Computed values

## Ca₂MnPd₉ [P4/mmm], neutral calcium on the palladium site (Ca_Pd) (site 2 of 4), 24-atom cell, chemical potentials of the pure elements
SCAN+rVV10 results
remark: doubtful: it includes the strain energy of another functional's geometry
formation energy: -0.5 eV

## PdNb₂Te₆ [C2/m], ultrathin sheet, thickness of 2 layers
optB88-vdW results
N(E) within ~0.2 eV of EF: 0.300 states/eV per atom

## D022 titanium trialuminide
BEEF-vdW results
N(E) within ~0.4 eV of EF: 0.463 states/eV per atom

## Sc₃ZnAl₃Si₂ [P-62m], (10-10) slab, 17.4 Å thin film
HISS results
N(E) within ~0.2 eV of EF: 0.291 states/eV per atom

## Rb₂NaZrOF₅ [I4mm]
r2SCAN meta-GGA results
remark: doubtful
orientationally averaged effective hole mass (harmonic average): 3.775 m₀

## In₆Al₃GaP₁₀ [Pm]
DFT (PBEsol) results
volume: 23 Å^3/atom

## C11b Cr₂Al [I4/mmm], zirconium at the aluminum position (Zr_Al), substitution level 1/9
PBEsol+SOC results
N(E) within ~0.4 eV of EF: 0.794 states/eV per atom

## YbNi₂Si₂ [I4/mmm], neutral silicon monovacancy (V_Si), supercell of 25 atoms
r2SCAN meta-GGA results
mean radial shift ⟨Δr⟩ of the defect's first neighbours (negative if inward): 0.025 Å
maximum displacement of a host atom from its unrelaxed position: 0.122 Å

## InGa₂Te₃ [C2/m]
rev-vdW-DF2 results
calculated band gap: 0.7 eV

## ScHf2Cu9 [C2/m], Ag substituting for Cu (site 3 of 3), 1 in 27
r2SCAN meta-GGA results
unit cell dimension a: 8.597 Å
cell parameter along the b axis: 4.906 Å
lattice parameter c: 8.592 Å
average nearest-neighbor distance at the 7-coordinate dopant site: 2.552 Å
lattice volume change on a per-atom basis: 1.357 %

## SrCu₂O₃ [Cmmm], fluorine at the oxygen position (F_O) (3-fold site), substitution level 1/18
r2SCAN meta-GGA results
unit cell dimension a: 3.965 Å
cell parameter along the b axis: 11.48 Å
lattice parameter c: 3.497 Å
average nearest-neighbor distance at the 3-coordinate dopant site: 2.089 Å
lattice volume change on a per-atom basis: 0.587 %

## YScIn₂N₄ [P2₁/m], (0 1 0) slab, 6.6 Å thin film
r2SCAN meta-GGA results
IP: 4.2 eV

## Ti₂MnIn [P4/mmm], (1 1 0) slab, 4.3 Å thin film
r2SCAN meta-GGA results
work function φ: 4.4 eV

## Ti₄CoIr₃ [Cmmm]
PET-OMat-S (machine-learned potential) results
volume: 15 Å^3/atom

## Sb4STe5, P substituting for Te (site 3 of 3) in a sheet, 1 in 10
HSE06 hybrid DFT results
remark: doubtful
substitution energy: 1.1 eV

## NaTl₂CrCl₆ [P-3m1], (10-10) slab, 17.9 Å thin film
r2SCAN+rVV10 results
net magnetization: 0.3 Bohr magnetons per atom

## CaV₂O₅ [Cmcm]
HSE06 hybrid DFT results
net magnetization: 0.2 Bohr magnetons per atom

## Ga₃NP₂ [Imm2], (0 1 0) slab, 21.9 Å thin film
HSE06 hybrid DFT results
EA: 4.6 eV

## K₃NO₃ [I4cm], chlorine at the oxygen position (Cl_O) (6-fold site), substitution level 1/12
HSE06 hybrid DFT results
remark: doubtful
calculated largest Eg near the Fermi energy: 0.872 eV

## nickel(IV) oxide [R-3m], ultrathin sheet, 1L
rVV10 results
calculated smallest direct gap: 1.488 eV

## K₂PdF₃Br [Amm2]
SevenNet-l3i5 (machine-learned potential) results
volume: 22 Å^3/atom

## Sc₂Ir₅B₄ [Fmmm]
DFT (PBEsol) results
N(E) within ~0.4 eV of EF: 0.329 states/eV per atom

## MnNi₂ [I4₁/amd]
MEAM (force field) results
B0: 170 GPa

## BaSr₃TiCoO₈ [Amm2]
DFT (PBEsol) results
electron spin polarization in an energy window around EF: -67.53 %
highest spin moment of any atom: 0.684 μB
formation energy referenced to the Cmmm phases of Sr₄TiCoO₈ and Ba₄TiCoO₈: 6.541 meV/atom

## NaBa₃TaO₆ [R-3c], bismuth at the tantalum position (Bi_Ta), substitution level 1/4
HSEsol results
calculated largest Eg near the Fermi energy: 4.250 eV
calculated HOMO-LUMO gap: 4.250 eV

## MnCu3O4 [Fmmm]
DFT (PBEsol) results
N(E) within ~0.4 eV of EF: 0.525 states/eV per atom
electron spin polarization in an energy window around EF: 4.25 %
highest spin moment of any atom: 3.011 μB

## NbRh₈ [I4/mmm]
SevenNet-l3i5 (machine-learned potential) results
ΔHf: -0.2 eV/atom

## TiPSe, (001)-oriented film, roughly 12 angstroms thick, using the ordered phase's crystallographic axes, outermost selenium atoms replaced by tellurium
r2SCAN meta-GGA results
work function φ: 5.0 eV

## MgScPtCu [F-43m], palladium at the platinum position (Pd_Pt), substitution level 1/8
optB88-vdW results
remark: doubtful: it includes the strain energy of another functional's geometry
substitution energy: 0.7 eV

## TiTa [Cmmm], (100) surface, 9.3 Å film
DFT (PBEsol) results
γ_surf: 2.2 J/m^2

## Fe₃Pt [I4/mmm], (1 0 0) slab, 3.7 Å thin film
HISS results
remark: doubtful: the run may have ended in a false, metastable or unconverged electronic or spin state
N(E) within ~0.2 eV of EF: 0.260 states/eV per atom
electron spin polarization in an energy window around EF: -16.73 %
highest spin moment of any atom: 3.419 μB

## IrRhZn₄Si₂, (11-20)-oriented film, about 8 Å thick, with ruthenium in place of the outermost iridium
vdW-DF-C09 results
N(E) within ~0.2 eV of EF: 0.490 states/eV per atom